Simulation summary

Pd12Zn3Bi (space group P4/mmm), neutral point defect V_Pd (site 2 of 5), 32 atoms/cell | r2SCAN | average nearest-neighbor outward relaxation at the defect site: -0.028 angstrom | largest displacement of a host atom: 0.052 angstrom
Mn3Cr3Fe5Si5 (space group R3m) | r2SCAN (remark: doubtful) | volume: 11.4 A^3/atom
Mg2HfIn (space group P4/mmm), neutral point defect V_Mg, 32 atoms/cell | PBEsol | DOS within ~0.4 eV of E_F: 0.485 states/eV per atom
HfZr3Zn8 (space group P3m1), neutral point defect V_Zn (site 2 of 4), 36-atom supercell, referenced to the pure elements | HSE06 (remark: doubtful: it includes the strain energy of another functional's geometry) | ΔE_f: 1.96 eV
Cs2KIrH6 (space group Fm-3m), (110) face, 6.2 Å thick layer | HSE06 | computed lowest direct bandgap: 2.611 eV
RuNi3Al4 (space group Cmmm), point defect Au_Ru, on 1 of 4 sublattice sites | r2SCAN | DOS within ~0.4 eV of E_F: 0.441 states/eV per atom
BaLa2RuO6 (space group R-3), point defect Hf_La, on 1 of 8 sublattice sites | r2SCAN | total magnetization of the cell: 6.995 Bohr magnetons | largest on-site spin moment: 1.475 Bohr magnetons
ScBiSe (space group P4/nmm), neutral point defect H_i, 24-atom supercell, referenced to the pure elements | r2SCAN | ΔE_f: 0.41 eV
BaSr2Zn4 (space group Immm), (100) face, 11.0 Å thick layer | r²SCAN+SOC | work function: 2.89 eV
LaRhNiSnSb (space group Cmme), Ge substituting for Sb, 1 in 6 | HSE06 (remark: doubtful: it includes the strain energy of another functional's geometry) | substitution energy E_sub: 0.21 eV
Ag4Al7 (space group C2/m), (001) face, 19.7 Å thick layer | BEEF-vdW (remark: doubtful: it includes the strain energy of another functional's geometry) | γ_surf: 0.97 J m-2
Sr5Ca (space group Pmmn), (010) face, 18.7 Å thick layer | r²SCAN+rVV10 | work function: 2.60 eV